Computed values

1. GeO4Si [Cc], under biaxial strain of -1% in the (100) plane: BLYP average electron effective mass 0.53 m0
2. manganese selenide [R-3m]: DFT (PBEsol) (remark: doubtful) average electron effective mass 0.70 m0